Within r2SCAN, an Y₂Fe₂Si₂C(100) slab (space group C2/m) (outermost layer a half-occupied layer of C, subsurface Y) is found to have a workfunction of 2.95 eV.
A (101)-oriented surface of lanthanum rhodium nitride La₂RhN₃ (space group Immm) (outermost layer La, subsurface N) was studied in r2SCAN, where its workfunction equals 2.10 eV.
Within r2SCAN, a (010)-oriented surface of yttrium palladium germanide YPd₂Ge (space group Pnma) (outermost layer Pd, subsurface Pd) is found to have a workfunction of 4.12 eV.
A (10-11)-oriented surface of calcium copper zinc arsenide Ca₃Cu₂Zn₂As₄ (space group P-3m1) (outermost layer Ca (out of CaAs), subsurface Cu, As (out of CaAs) and As) was studied in r2SCAN, where its workfunction equals 2.78 eV.
A (001)-oriented surface of niobium ruthenium boride NbRuB (space group Pmma) (outermost layer B, subsurface 2 Ru) was studied in r2SCAN, where its workfunction equals 4.82 eV.
The (0001) surface of Sc3N2 (space group P-3m1) (ending in Sc over N) was studied in r2SCAN, where its workfunction equals 4.54 eV.
Within r2SCAN, a (11-1)-oriented surface of praseodymium aluminum germanide Pr₂AlGe₆ (space group C2/m) (outermost layer a half-occupied layer of Ge, subsurface 3 Ge) is found to have a workfunction of 4.10 eV.
Within r2SCAN, an intermetallic La₆PtSn₂(10-10) slab (space group P-62m) (outermost layer a half-occupied layer of La₂Pt, subsurface La) is found to have a workfunction of 3.00 eV.